DFT results

formula  space group  theory  remark  reciprocal of the direction-averaged inverse hole effective mass [m0]
As2Na2Th  P-3m1, no. 164  DFT-PBEsol  doubtful  0.935